Compound  Theory  Remark  Thermochemical threshold energy at 0 K [eV]
the gas-phase dissociative electron attachment e⁻ + CF2ClBr → CF2Br⁻ + Cl  PBE0-D3(BJ)//ωB97X-D3(BJ)  not checked against measurements  1.30
the gas-phase dissociative electron attachment e⁻ + GeMe(OMe) → Ge(OMe)⁻ + CH3  CCSD(T)//ωB97X-D3(BJ)  not checked against measurements  2.12
the gas-phase dissociative electron attachment e⁻ + YCl2(OMe) → YCl(OMe)⁻ + Cl  PBE0-D3(BJ)//ωB97X-D3(BJ)  not checked against measurements  4.22
gas-phase DEA channel NHBr2 + e⁻ → NBr2⁻ (as loosely bound fragments) + H  ωB97M-V//ωB97X-D3(BJ)  not checked against measurements  1.22
gas-phase dissociative ionization e⁻ + CoCp(CO) → CoCp + CO⁺ + 2 e⁻  CCSD(T)//ωB97X-D3(BJ)  not checked against measurements; some of this molecule's thresholds have a large triples correction  16.03
the gas-phase dissociative ionization e⁻ + MoEtCl4 → MoEtCl3 + Cl⁺ + 2 e⁻  r²SCAN-D4//ωB97X-D3(BJ)  not checked against measurements  15.36
ion-pair production in the gas phase (e + Y(SiH3)Cl2 → Y(SiH3)Cl⁺ + Cl⁻ + e)  B2GP-PLYP-D3(BJ)//ωB97X-D3(BJ)  not checked against measurements  8.13
gas-phase dissociative electron attachment e⁻ + WF5(NHtBu) → WF5⁻ + NHtBu  ωB97M-V//ωB97X-D3(BJ)  not checked against measurements  0.80